{"formula": "(110) NaCl-type PuSb surface", "case": "film thickness 10.9 Å", "xc": "DFT (PBEsol)", "average nearest-neighbor distance ⟨d_NN⟩ [Å]": 3.040, "film thickness measured between the outermost atomic centers [Å]": 8.814, "shortest interatomic distance [Å]": 2.999}
{"formula": "(010) double perovskite NbLuSr₂O₆ surface", "case": "film thickness 5.8 Å", "xc": "HSE06 hybrid DFT", "average nearest-neighbor distance ⟨d_NN⟩ [Å]": 2.030, "film thickness measured between the outermost atomic centers [Å]": 4.819, "shortest interatomic distance [Å]": 1.842}